First-principles data

r2SCAN gives the Nb adatom on Si-terminated C40 NbSi2(10-11) (top atoms shifted to the lowest form found in the cut's own cell) (remark: not checked against measurements; its lowest form is Nb on Si's site plus Si adatom; uses lower magnetic states in which it wasn't relaxed; this form of the face wouldn't be stable in equilibrium) an effective formation energy (against the bulk, stoichiometric crystal at 300 °C) of 1.06 eV.
r2SCAN predicts that V_Al-V_Mo divacancy in monoclinic Al8Mo3 in C2/m, no. 12 (angle between the a and c axes of 101°) (remark: this method missed its lab check on diffusion in compounds; uses lower magnetic states in which it wasn't relaxed) has an effective formation energy (stoichiometric crystal at 300 °C) of 3.13 eV.
PBEsol predicts that Ru–vacancy pair on the Al sublattice in tetragonal Ru2Al3 in I4/mmm, no. 139 (remark: the same calculation in r2SCAN missed its lab check on diffusion in compounds; its lowest form is Ru vacancy plus 2 × Ru on Al's site; uses lower magnetic states in which it wasn't relaxed) has an effective formation energy (stoichiometric crystal at 300 °C) of 3.32 eV.
PBEsol gives the Ru-site vacancy at the Al-terminated surface of the CsCl-type RuAl(111) slab (ideal bulk truncation, energetically most favorable termination) (remark: not checked against measurements; this ideal face wouldn't be stable in equilibrium; uses lower magnetic states in which it wasn't relaxed) an effective formation energy (against the bulk, stoichiometric crystal at 300 °C) of -0.08 eV.
PBEsol gives the Al vacancy on Al-terminated D513 Ni2Al3(10-11) (ideal bulk truncation, energetically most favorable termination) (remark: not checked against measurements) an effective formation energy (against the bulk, stoichiometric crystal at 300 °C) of 0.48 eV.
r2SCAN gives a silicon vacancy in orthorhombic ZrSi in Cmcm, no. 63 (remark: this method missed its lab check on diffusion in compounds) an effective formation energy (stoichiometric crystal at 300 °C) of 2.27 eV.
r2SCAN predicts that Si surface vacancy on C49 TiSi2(021) (Si-terminated) (bulk-terminated surface) (remark: not checked against measurements; another, rearranged cut of this plane is lower; this ideal face wouldn't be stable in equilibrium) has an effective formation energy (against the bulk, stoichiometric crystal at 300 °C) of 0.34 eV.
PBEsol predicts that the Al3Sc(100) surface Sc vacancy (L12, Al/Sc-terminated) (ideal bulk truncation, energetically most favorable termination) (remark: not checked against measurements) has an effective formation energy (against the bulk, stoichiometric crystal at 300 °C) of 0.56 eV.
RPBE gives V_Zr-V_Si divacancy in tetragonal Zr2Si in I4/mcm, no. 140 (remark: the same calculation in r2SCAN missed its lab check on diffusion in compounds; its lowest form is 2 × Si vacancy plus Si on Zr's site) an effective formation energy (stoichiometric crystal at 300 °C) of 5.28 eV.
RPBE gives the Al adatom on a C15 Al2La(331) slab terminated by La atoms (ideal bulk truncation, energetically most favorable termination) (remark: not checked against measurements; this ideal face wouldn't be stable in equilibrium) an effective formation energy (against the bulk, stoichiometric crystal at 300 °C) of -0.07 eV.
RPBE predicts that interstitial silicon in orthorhombic ScSi in Cmcm, no. 63 (remark: not checked against measurements) has an effective formation energy (stoichiometric crystal at 300 °C) of 3.04 eV.
r2SCAN gives an aluminum vacancy in cubic RhAl in Pm-3m, no. 221 (remark: this method missed its lab check on diffusion in compounds) an effective formation energy (stoichiometric crystal at 300 °C) of 0.84 eV.